Computed values

At the r²SCAN ΔSCF on r²SCAN+rVV10 geometries level, an O atom (bonded to Si and Cl of the surface) of reacted atomic O (turned into ClO (with Cl from the slab, on Si)) on (101)-oriented α-cristobalite SiO2 with 4.9 × 10¹⁴ surface Cl atoms/cm² (adsorption density 0.61 nm⁻²) (remark: not checked against measurements; other products may be lower) shows an initial-state part of the O 1s shift (relative to O bonded to 2 H in gaseous H2O) of 2.22 eV.

At the detailed balance with unit sticking on optB88-vdW//rev-vdW-DF2 level, Al(EtCp)Cl2 adsorbed on Al-terminated RuAl(100) (remark: the same calculation in rev-vdW-DF2 missed its lab check on binding energies) shows a log10 of the desorption rate constant in s⁻¹ (200 °C) of -9.0, a log10 of the desorption rate constant in s⁻¹ (300 °C) of -4.1 and a log10 of the desorption rate constant in s⁻¹ (400 °C) of -0.7.

According to PBE0-D3(BJ)//ωB97X-D3(BJ), the gas-phase DI process e⁻ + TaF3(NH2) → 2e⁻ + TaF3⁺ + NH2 (remark: not checked against measurements) has a thermochemical threshold energy at 0 K of 11.89 eV.

According to PBE0-D3(BJ), gaseous HfCp(OEt)3 has a dipole moment of 1.32 D, a HOMO energy of -6.94 eV, a calculated HOMO-LUMO gap of 6.70 eV, a zero-point energy of 771.9 kJ/mol, a standard entropy at 298 K of 619 J/(mol K) and a harmonic wavenumber of the strongest infrared band of 1205 cm-1.

According to r²SCAN with semicore states, an O atom (bonded to 1 In and 3 Zn at 1.94 to 2.19 Å) in amorphous InZnO_x (In/Zn = 1/5) (undefected host, quenched structure no. 2) (remark: such values missed their lab check; a learned potential made the glass) has a quadrupole coupling C_Q of ¹⁷O of -3.20 MHz.

According to HSE06-D3(BJ)//r²SCAN+rVV10, the reaction O-H* + SiMe2(NMe2)2 → O-SiMe2(NMe2)* + HNMe2 (with further changes of bonds; SiMe2(NMe2)2 = bis(dimethylamino)dimethylsilane) on amorphous WO3 with 4.1 OH per nm² (a model of tungsten's native oxide) (1.46 nm² cell) (remark: r2SCAN+rVV10 missed its lab check on barriers; a lower path may exist; one patch of a glass that a learned potential made; other bonds change too; the saddle may be that of another motion) has a transition-state energy (relative to the separated reactants) of -1.42 eV and a largest barrier from a minimum on the path itself of 0.31 eV.

At the r2SCAN meta-GGA level, an In atom (bonded to 6 O; 3.76 Å from the defect) at interstitial H (charge -1; as a hydroxyl; nearest metals Zn at 2.1 Å, In at 2.5 Å, In at 2.5 Å, In at 2.6 Å and In at 3.2 Å) in amorphous In-Zn oxide (In:Zn = 5:1) (remark: not checked against measurements; a learned potential made the glass; it may ionize in a larger cell; metals trap two of the electrons, and in HSE06 such forms are almost never as stable as charge +1; without the cell's charged background, about 0.2 eV higher per unit of positive charge; with the core hole its sign may differ) shows an initial-state In 1s binding-energy shift (relative to its element's mean in the defect-free film) of -0.44 eV and an initial-state In 1s binding-energy shift (relative to the same atom without the defect) of -0.03 eV.

According to PBE0-D3(BJ), the gas-phase reaction ZrF4(C2H4) → ZrF4 + C2H4 has a shortest Zr-C distance to the leaving ligand in the reactant of 3.041 Å, a longest Zr-C distance to the leaving ligand in the reactant of 3.044 Å, a total Wiberg-Mayer bond order to the leaving ligand of 0.16, a Bader charge on the leaving ligand in the reactant of 0.06 e and an electronic dissociation energy to unrelaxed fragments of 47 kJ/mol.

According to B2GP-PLYP-D3(BJ)//ωB97X-D3(BJ), the gas-phase dissociative ionization e⁻ + SiMe(NCO) → Si(NCO) + CH3⁺ + 2 e⁻ (remark: not checked against measurements) has a thermochemical threshold energy at 0 K of 12.81 eV.

At the transition-state theory on r²SCAN+rVV10 level, the reaction O-[C3H9Si]* + Hf(NEtMe)4 → O-Hf(NEtMe)3* + [C3H9Si]NEtMe (Hf(NEtMe)4 = tetrakis(ethylmethylamido)hafnium) at a full inhibitor layer of (dimethylamino)trimethylsilane (bound by SiMe3(NMe2) + H* → SiC3H9* + C2H7N; 2.5 per nm²), less one molecule per cell, on amorphous HfO2 with 6.7 OH/nm² (supercell area 1.19 nm², p_gas = 10 Pa) (remark: not checked against measurements; crowded by its periodic images; one patch of a glass that a learned potential made; other bonds change too; with estimated vibrations) shows a log10 of the prefactor of the reaction from the adsorbed state in s⁻¹ (250 °C) of 8.0 and a log10 of the rate constant of the reaction from the adsorbed state in s⁻¹ (250 °C) of -4.7.

According to PBEsol (partly with r²SCAN force constants) + T-matrix and Boltzmann transport, a Sn-for-Si substitution in 4H-silicon carbide (4H structure, h site of the Si sublattice, 1 × 10^20 charge-neutral defects per cm³) (remark: the same calculation in r2SCAN missed its lab check; from a small supercell, whose images affect the defect strongly) has a mean phonon-defect scattering rate from the force-constant change alone (2 THz) of 0.019 ns⁻¹, a mean phonon-defect scattering rate from the force-constant change alone (3 THz) of 0.12 ns⁻¹, a mean phonon-defect scattering rate from the force-constant change alone (4 THz) of 0.53 ns⁻¹, a mean phonon-defect scattering rate from the force-constant change alone (6 THz) of 6.9 ns⁻¹, a mean phonon-defect scattering rate from the force-constant change alone (8 THz) of 52 ns⁻¹ and a mean phonon-defect scattering rate from the force-constant change alone (12 THz) of 17 ns⁻¹.

At the HSE06 + transition-state theory with r²SCAN prefactors level, interstitial hydrogen in amorphous indium gallium zinc oxide (In:Ga:Zn = 4:2:3) (realization no. 3 of the 168-atom cell) (remark: a learned potential made the glass; the activation energy is too high, to judge by measurements; corrected for the glass's own relaxation) shows an activation energy of the defect's diffusivity (charge +1, 100 to 400 °C) of 1.32 eV and a log10 of the diffusivity's Arrhenius prefactor in cm²/s (charge +1, 100 to 400 °C) of -0.8.

At the r2SCAN meta-GGA level, hexagonal ZrPtGa (P-62m) (r2SCAN-relaxed structure) shows a mean Fermi velocity of 5.89 ×10⁵ m/s.

According to r²SCAN+rVV10, HfCl4 adsorbed on diamond(111), with one H on each top C atom (coverage 1.14 per nm², intact) (remark: not checked against measurements) has an adsorption energy (negative if bound) of -0.40 eV.

According to transition-state theory on r²SCAN+rVV10, the reaction In (adatom) + Ga (top layer) → In (top layer) + Ga (adatom) (an adatom's exchange into the top layer) on GaN(11-20) surface without adsorbates (slab model with a 1.14 nm² lateral cell) (remark: not checked against measurements; its electronic state is in doubt) has a log10 of the rate constant of crossing the barrier in s⁻¹ (700 °C) of 1.5, a log10 of the rate constant of crossing the barrier in s⁻¹ (900 °C) of 3.5 and a log10 of the rate constant of crossing the barrier in s⁻¹ (1100 °C) of 4.8.

At the DD-r²SCAN level, C on O's site next to a vacancy of O in alpha-Al2O3 (R-3c) (in its lowest form at each charge) (remark: not checked against measurements) shows a relaxation volume (charge +1, Fermi level at the valence band top) of 7.7 Å³ and a relaxation volume (charge +1, Fermi level at the conduction band bottom) of 15.7 Å³.

According to RPBE//r²SCAN+rVV10, the etch step (*Si)2(*SiCl)Si• + C2F6(g) → (*Si)2(*SiCl)SiF + CF3(CF2)(g) (the dangling bond taking F from C2F6) on Si(100)-(2×1):Cl with one Cl on each dimer atom (periodic surface cell, 1.18 nm² in area) (remark: not checked against measurements) has an adsorption energy before reaction (negative if bound) of 0.21 eV, a reaction energy (from the separated reactants to the separated products) of -0.41 eV, a reaction energy (from the separated reactants to the adsorbed products, before desorption) of -0.31 eV and a desorption energy of the gaseous product of -0.10 eV.

According to transition-state theory on r²SCAN+rVV10, the reaction [C2H3O2]* + MoCl5 → Cl* + [C2H3O2]MoCl4* at a full inhibitor layer of acetic acid (bound by AcOH + OH* → C2H3O2* + H2O; 5.7 per nm²) on wz-CoO(0001) with 5.7 bridging OH nm⁻², as a model of the native oxide on cobalt (supercell area 1.40 nm², p_gas = 10 Pa) (remark: not checked against measurements; from a constrained structure, not a true saddle; its electronic state is in doubt; other bonds change too; the adsorbed precursor is ionized, so this holds only at about one per cell; the product can fall back, so it assumes a further step that takes 1 s; with estimated vibrations) has a log10 of the net rate per site in s⁻¹, ignoring competing reactions (250 °C) of -4.1, a log10 of the net rate per site in s⁻¹, ignoring competing reactions (400 °C) of -6.1 and a log10 of the net rate per site in s⁻¹, ignoring competing reactions (550 °C) of -7.4.

According to B2GP-PLYP-D3(BJ)//ωB97X-D3(BJ), the unimolecular decomposition of Hf(O)H2(g) to Hf(O)H(g) and H(g) (remark: not checked against measurements) has a bond dissociation energy at 0 K of 2.91 eV.

According to LDA on r²SCAN+rVV10 geometries, a shorted capacitor of polar (Pca21) HfO2 (001) between N-ended NbN(111) electrodes (8 cation planes thick, rock-salt NbN strained to fit the film, abrupt single-domain model, polarization counted from cubic fluorite) (remark: the same calculation in r2SCAN+rVV10 missed its lab check; an electrode reconstructed; includes any change in the interface's bonding) has a change in the electron barrier on polarization switching (pointing away from the electrode minus toward it) of -0.90 eV.

According to r²SCAN+rVV10, a free-standing (100) film of 2 cation layers cut from monoclinic (P21/c) ZrO2 (bare) (remark: this method missed its lab check) has a change from the bulk in the spacing between cation layers 1 and 2 (counted from the surface, mean of both faces) of -6.5 %.

According to PBE0-D3(BJ)//ωB97X-D3(BJ), the electron-induced cleavage of a free ZrF4(NH3) molecule into neutral ZrF4, the NH3⁺ fragment ion and 2 outgoing electrons (remark: not checked against measurements) has a thermochemical threshold energy at 0 K of 10.94 eV.

According to B2GP-PLYP-D3(BJ)//ωB97X-D3(BJ), ion-pair production in the gas phase (e + MoO2S → MoO2⁺ + S⁻ + e) (remark: not checked against measurements; spin-contaminated) has a thermochemical threshold energy at 0 K of 11.08 eV.

At the transition-state theory on optB88-vdW//r²SCAN+rVV10 level, the reaction [C5H4N]* + Mo(PhEt)2 → [C5H4N]Mo(PhEt)* + PhEt (Mo(PhEt)2 = bis(ethylbenzene)molybdenum) at a full inhibitor layer of pyridine (bound by pyridine → C5H4N* + ½ H2; 4.5 per nm²) on clean TiN(100) surface (supercell area 1.78 nm², p_gas = 10 Pa) (remark: not checked against measurements; from a constrained structure, not a true saddle; its electronic state is in doubt; with estimated vibrations) shows a log10 of the rate constant of the reaction from the adsorbed state in s⁻¹ (250 °C) of -44.5.

According to r²SCAN on r²SCAN+rVV10 geometries, an F atom (bonded to Si, and to Ga of the surface) of intact adsorbed SiF4 on pristine am-InGaZnO4 surface (adsorption density 0.86 nm⁻²) (remark: one small patch, and a learned potential made the glass) has a Bader charge of F (ground state) of -0.82 e, a Bader charge of F (with the core hole, counting its charge) of -0.04 e and an adsorbate's gain of Bader electrons with the core hole (which overstates the charge transfer) of 0.19.

At the r²SCAN+rVV10 level, an antiparallel bilayer of WS2 with its upper layer shifted 1/6 of the cell's long diagonal from AbA AcA stacking (sites lettered from the bottom, anions in capitals, AbA BaB is at 1/3) (remark: not checked against measurements) shows an energy relative to AbA BaB stacking of 42.57 meV per unit cell and an interlayer spacing between the facing atomic planes of 3.457 Å.

At the r²SCAN+rVV10//rev-vdW-DF2 level, RuF2 adsorbed on Ru/Si-terminated CsCl-type RuSi(110) (remark: the same calculation in rev-vdW-DF2 missed its lab check) shows a formation energy (against Ru(s), HF(g) and H2(g)) of 0.57 eV.

According to optB88-vdW//r²SCAN+rVV10, the reaction Ru(tmm)(CO)3 → Ru(tmm)(CO)2* + CO* (Ru(tmm)(CO)3 = tricarbonyl(trimethylenemethane)ruthenium) on clean (111) facet of Ir (1.02 nm² of surface per supercell) (remark: r2SCAN+rVV10 missed its lab check on barriers; the adsorbed molecule has a nearly broken bond) has an activation barrier (from the adsorbed state) of 0.49 eV.

According to HSE06 on HSE06+D3(BJ) geometries, an S atom (bonded to 1 O at 1.57 Å and 3 Mo at 2.36 to 2.38 Å; 1.6 Å from the defect's centre; 1.2 Å into the monolayer MoS2 from the interface) at an O dangling bond (backed by one Si) (charge +1; 0.3 Å into the amorphous SiO2 from the interface) in a stack of amorphous SiO2 on monolayer MoS2 (remark: one small model of the interface; atoms move off their sites) has an intrinsic-atomic-orbital (IAO) charge of S (ground state) of 0.56 e.

According to LAK on r²SCAN geometries, an O atom (bonded to 3 In and 1 Zn; 2.62 Å from the defect) at interstitial H (charge -1; as H on metal; nearest metals Zn at 1.7 Å, In at 2.0 Å, Zn at 2.7 Å, In at 2.8 Å and In at 3.2 Å) in amorphous InZnO_x (In/Zn = 2/1) (remark: such values missed their lab check; a learned potential made the glass; usually not the lowest form at this charge) has a quadrupole coupling C_Q of ¹⁷O of 0.63 MHz.

According to ωB97M-V//ωB97X-D3(BJ), the gas-phase dissociative ionization e⁻ + InCl2(OPh) → InCl2 + OPh⁺ + 2 e⁻ (remark: not checked against measurements) has a thermochemical threshold energy at 0 K of 10.78 eV.

At the rev-vdW-DF2 with HSE06 band edges level, a Ba-for-Ga substitution in β-gallium oxide (4i Wyckoff site, 4 O neighbours, mean distance 1.85 Å, chemical potentials set to the elemental phases) (remark: not converged with the cell's size; not checked against measurements) shows a formation energy with Fermi level in mid gap of 2.98 eV and a most stable charge with Fermi level in mid gap of -1 e.